Calculated properties

Task: estimate the MACE-MPA-0 (machine-learned potential) result for NbAu₂Zn [Fm3̄m, No. 225].
Answer: bulk modulus K 142 GPa

Q: What does MACE-MPA-0 (machine-learned potential) give for Mn₃Co₁₃ [Cmm2, No. 35]?
A: The bulk modulus K is 107 GPa.

Task: estimate the r2SCAN result for RuAl2 [Fm-3m] (on the lattice of PtAl2).
Answer: bulk modulus K 115 GPa

Task: estimate the PBEsol result for NiMn₂TiO₆ [R3, No. 146].
Answer: bulk modulus K 189 GPa

Task: estimate the PET-MAD-S 1.6 (machine-learned potential) result for Ti6CO2 [P-31m].
Answer: bulk modulus K 179 GPa

Task: estimate the PBEsol result for V₂Ti₄C₃N₃ [P3m1, No. 156].
Answer: bulk modulus K 271 GPa

Task: estimate the PBEsol result for Zr₅In₃ [Cmmm, No. 65].
Answer: bulk modulus K 101 GPa

Q: What does PET-MAD-S 1.6 (machine-learned potential) give for In₄SnTe₄ [Pa3̄, No. 205]?
A: The bulk modulus K is 26 GPa.

Task: estimate the HSE06 result for Zn₂SeO [P4̄m2, No. 115].
Answer: bulk modulus K 92 GPa

Q: What does PBEsol give for Hf₅Al₂N₃ [R3̄m, No. 166]?
A: The bulk modulus K is 180 GPa.

Task: estimate the PBEsol result for ordered Ge₀.₂Si₀.₈C [P3m1, No. 156].
Answer: bulk modulus K 215 GPa

Q: What does r2SCAN give for CaLu3Se4 [Cmmm] (on the lattice of CaLa3Se4)?
A: The bulk modulus K is 24 GPa.

Task: estimate the r2SCAN result for Ba₃GeAlSn₂ [Imm2, No. 44].
Answer: bulk modulus K 34 GPa

Q: What does PET-MAD-S 1.6 (machine-learned potential) give for La₅LuSb₆ [C2/m, No. 12]?
A: The bulk modulus K is 49 GPa.

Q: What does GFN1-xTB (tight binding) give for Ti₄InCN₂ [P6̄m2, No. 187]?
A: The bulk modulus K is 244 GPa.

Q: What does MACE-MPA-0+D3(BJ) (machine-learned potential) give for AlAsSe [P2₁/m, No. 11]?
A: The bulk modulus K is 26 GPa.

Task: estimate the PET-OMat-S (machine-learned potential) result for InGeSb [R3m, No. 160].
Answer: bulk modulus K 25 GPa

Task: estimate the PET-OMAD-S+D3(BJ) (machine-learned potential) result for ordered AlSb₀.₈₇₅As₀.₁₂₅ [Fmm2, No. 42].
Answer: bulk modulus K 56 GPa

Q: What does SevenNet-0 (machine-learned potential) give for MgTlO₆I [P312, No. 149]?
A: The bulk modulus K is 97 GPa.

Q: What does SevenNet-l3i5 (machine-learned potential) give for Nb₅Cu [P4/mmm, No. 123]?
A: The bulk modulus K is 171 GPa.

Task: estimate the PET-OMat-S (machine-learned potential) result for Ti₂W₇ [P3̄m1, No. 164].
Answer: bulk modulus K 247 GPa

Task: estimate the MACE-MPA-0 (machine-learned potential) result for Sr₂AuGa [Amm2, No. 38] (remark: doubtful: it relaxed to a cell whose proportions differ from the given one's by over 8%).
Answer: bulk modulus K 28 GPa

Task: estimate the r2SCAN result for In₅GaP₃Sb₃ [P3m1, No. 156].
Answer: bulk modulus K 55 GPa

Task: estimate the PET-OMAD-S (machine-learned potential) result for LuPd4 [I4/m].
Answer: bulk modulus K 147 GPa